At the r²SCAN+rVV10 level, YbAl2Cl8 (space group I41/acd) shows an electron density of states mass of 0.45 m_e, an effective density of conduction states at 300 K of 7.5e+18 per cm³, a distance to the next conduction band of 0.68 eV and a distance to the next valence band of 0.00 eV.

According to r2SCAN meta-GGA, Rb3Ho(AsO4)2 (space group P-3m1) has an electron density of states mass of 0.44 m_e, an effective density of conduction states at 300 K of 7.3e+18 per cm³, a distance to the next conduction band of 1.46 eV, a hole mass of 7.2 m_e, a hole density of states mass of 8.4 m_e and an effective density of valence states at 300 K of 6.1e+20 per cm³.

According to r2SCAN meta-GGA, Li10N3Br (space group P-6m2) has an electron density of states mass of 0.46 m_e, an effective density of conduction states at 300 K of 7.9e+18 per cm³, a distance to the next conduction band of 1.32 eV, a hole mass of 2.3 m_e, a hole density of states mass of 3.3 m_e and an effective density of valence states at 300 K of 1.5e+20 per cm³.

At the r²SCAN+rVV10 level, C₄H₄N₆S₄Zn (space group P2₁2₁2₁) shows an electron density of states mass of 4.1 m_e, an effective density of conduction states at 300 K of 2.1e+20 per cm³, a distance to the next conduction band of 0.00 eV, a hole mass of 14 m_e, a hole density of states mass of 12 m_e and an effective density of valence states at 300 K of 9.9e+20 per cm³.

According to r2SCAN meta-GGA, CdRh₂S₄ (space group Fd3̄m) has an electron density of states mass of 1.2 m_e, an effective density of conduction states at 300 K of 3.1e+19 per cm³, a distance to the next conduction band of 0.00 eV, a hole mass of 1.9 m_e, a hole density of states mass of 8.7 m_e and an effective density of valence states at 300 K of 6.4e+20 per cm³.

According to r²SCAN+U, MgMn8Si10O30 (space group P1) has an electron density of states mass of 7.4 m_e, an effective density of conduction states at 300 K of 5.1e+20 per cm³, a distance to the next conduction band of its spin of 2.34 eV, a distance to the conduction bottom of the other spin of 0.03 eV, a hole mass of 11 m_e and a hole density of states mass of 4.4 m_e.

According to r2SCAN meta-GGA, MgSnP₁₄ (space group Pnma) has an electron density of states mass of 5.1 m_e, an effective density of conduction states at 300 K of 2.9e+20 per cm³, a distance to the next conduction band of 0.00 eV, a hole mass of 1.4 m_e, a hole density of states mass of 2.7 m_e and an effective density of valence states at 300 K of 1.1e+20 per cm³.

At the r²SCAN+rVV10 level, C₁₅H₁₀BrClO₂S (space group P1̄) shows an electron density of states mass of 4.5 m_e, an effective density of conduction states at 300 K of 2.4e+20 per cm³, a distance to the next conduction band of 0.01 eV, a hole mass of 17 m_e, a hole density of states mass of 11 m_e and an effective density of valence states at 300 K of 8.7e+20 per cm³.